Calculated properties

* Al(iPr-amd)(C2H5)2 adsorbed on Al/Cu-terminated θ-CuAl2(101), iPr-amd: N,N'-diisopropylacetamidinate: rev-vdW-DF2 longest C-N bond length in the adsorbate 1.50 Å, aluminum–nitrogen bond length in the adsorbate 2.10 Å
* Sc(Me-amd)Cp2 adsorbed on Sc/Si-terminated ScSi(010) (axes c < a < b), Me-amd: N,N'-dimethylacetamidinate: rev-vdW-DF2 (remark: an adsorbate's ring lies on the surface, and has nearly left its metal; some starts fell apart, so it may be short-lived) longest C-N bond length in the adsorbate 1.46 Å, longest Sc-C bond length in the adsorbate 2.81 Å, maximum C–C bond distance in the adsorbate 1.50 Å, scandium–hydrogen bond length in the adsorbate 2.25 Å